Computed values

- Cu₂CdGeTe₄ [I4̄, No. 82], under biaxial strain of -4.5% in the (001) plane: vdW-DF2 volume per atom 31.5 Å³ per atom
- aluminum orthoniobate (AlNbO₄) [P2/c, No. 13]: B3LYP calculated VBM–CBM gap 5.07 eV
- LaCuAl₄Ge₂ [R3̄m, No. 166]: MACE-MPA-0 (machine-learned potential) formation energy from the elements -0.38 eV atom⁻¹
- Cd₄SnSe₅ [R3̄m, No. 166], with the lattice vectors of Cd₄SnS₅: DFT-PBEsol density of states within about 0.2 eV of the Fermi energy 0.117 states/eV per atom
- SrMg₅Ga₂ [Immm, No. 71]: TM (remark: doubtful: it includes the strain energy of another functional's geometry) formation energy from the elements -0.20 eV atom⁻¹
- URhAl [P6̄2m, No. 189]: DFT-PBEsol density of states within about 0.2 eV of the Fermi energy 1.689 states/eV per atom, spin polarization near EF 50.12 %, highest spin moment of any atom 1.554 μ_B; vs observed: ordered moment 0.94 μB (ZrNiAl type, for U, polarized neutron diffraction)
- Mn2CoPd9 [I4/mmm], I4/mmm order with 56% unlike pairs: SevenNet-0 (machine-learned potential) energy relative to the P4/mmm ordering -0.457 meV per atom
- SrV₂O₅ [Pmmn, No. 59]: DFT-PBEsol Debye temperature (elastic) 448.1 K
- HfMn2As2 [I4/mmm], +1% biaxial strain in the (110) plane: DFT (LDA) density of states within about 0.2 eV of the Fermi energy 0.842 states/eV per atom, strain energy Es 2.228 meV per atom, average in-plane normal stress (+ tensile, − compressive) 2.480 GPa
- WRhPd₆ [P4/mmm, No. 123]: DFT (r2SCAN) elastic constant C33 314.1 GPa, elastic constant C44 119.2 GPa, highest Gamma-point phonon wavenumber of the calculated cell 237.4 cm⁻¹, isotropic Poisson ratio (VRH) 0.321, polycrystalline longitudinal sound velocity 5.126 km s⁻¹, shear sound speed (polycrystalline) 2.631 km s⁻¹
- MgMnF₆ [P312, No. 149]: DFT-PBEsol highest spin moment of any atom 2.679 μ_B, spin-orbit-induced magnetic anisotropy energy (positive for an easy axis) -0.009 meV per atom, uniaxial magnetocrystalline anisotropy constant Ku (positive for easy axis) -0.130 MJ/m³, local orbital moment on the most magnetic species -0.024 μ_B
- Mn₃AuN [P4̄m2, No. 115]: SCAN optical reflectivity at a wavelength of 589 nm 46.88 %, n(589 nm) 2.700, k at 589 nm 2.577, n(193 nm) 1.678, k at 193 nm 1.881
- Ca₃La₃As₂PS₃ [Cm, No. 8]: DFT-PBEsol (remark: doubtful) electron effective mass 0.30 m0
- MnN₂Se₂ [C2/m, No. 12], ↑↑↓: hybrid DFT (HSE06) total magnetic moment per atom 0.22 Bohr magnetons per atom
- Ni₂Au₃CuSn₆ [P3̄1m, No. 162], under biaxial strain of -0.5% in the (0001) plane: DFT (r2SCAN) cell parameter a 7.159 Å, cell length c 5.344 Å, theoretical density 10.39 g/cc, average nearest-neighbor distance ⟨dNN⟩ 2.643 Å, shortest Au nearest-neighbour distance 2.672 Å, maximum distance from Au to its first-shell neighbors 2.868 Å
- VTaSe₄ [P2/c, No. 13]: DFT (r2SCAN) (remark: doubtful) volume per atom 21.8 Å³ per atom
- BaCdAsF [P4/nmm, No. 129]: DD-RSH-CAM calculated VBM–CBM gap 1.91 eV
- CsTlMnCl4Br2 [I-4m2]: DFT (r2SCAN) formation energy from the elements -1.42 eV atom⁻¹
- URuGa [P6̄2m, No. 189], +2.25% strain applied along the [0001] axis: DFT (r2SCAN) density of states within about 0.2 eV of the Fermi energy 1.092 states/eV per atom, spin polarization near EF 35.12 %, highest spin moment of any atom 2.006 μ_B
- Zr₂BC [Cmcm, No. 63]: rev-vdW-DF2 (remark: doubtful: it includes the strain energy of another functional's geometry) formation energy from the elements -0.88 eV atom⁻¹
- C₈H₆S₂ [P2₁/c, No. 14]: HSE06+D3(BJ) bulk modulus K 10 GPa
- AgSnTlS₃ [Cmcm, No. 63], under biaxial strain of +0.8% in the (001) plane: DFT-PBEsol strain energy Es 0.221 meV per atom, average in-plane normal stress (+ tensile, − compressive) 0.339 GPa
- TaCr₂B₄ [Immm, No. 71]: MN12-L density of states within about 0.2 eV of the Fermi energy 0.608 states/eV per atom
- YGaPbSi [P4/mmm, No. 123]: DFT-PBEsol formation energy from the elements -0.39 eV atom⁻¹